Computed values

bixbyite indium sesquioxide, Si_In defect, indium site of S₆ point symmetry, defect with charge +1 e by HSE06 → Si-O bond length (6 nearest O atoms) 1.86 Å, Si–O stretching force constant for the 6 nearest O neighbors 0.9 eV/Å²
monoclinic hafnium dioxide, Si_Hf defect, charge state -2 by PBEsol → Si-O bond length (2 nearest O atoms) 1.78 Å, Si–O stretching force constant for the 2 nearest O neighbors 7.0 eV/Å², 3rd shortest Si–O interatomic distance 1.84 Å, k_stretch(Si–O) for the 3rd nearest O 3.7 eV/Å², Si–O distance (4th nearest O atom) 2.64 Å, Si–O stretching force constant for the 4th nearest O atom 0.4 eV/Å²
alpha-beryllia, Si_Be defect, charge state +2 by PBEsol → Si-O bond length (3 nearest O atoms) 1.64 Å, Si–O distance (4th nearest O atom) 1.65 Å
beta-Ga2O3 in C2/m, Si on Ga's site, tetrahedral Ga site, charge +1 by r2SCAN → Si-O bond length (3 nearest O atoms) 1.65 Å, Si–O stretching force constant for the 3 nearest O neighbors 19.9 eV/Å², Si–O distance (4th nearest O atom) 1.66 Å, Si–O stretching force constant for the 4th nearest O atom 18.0 eV/Å²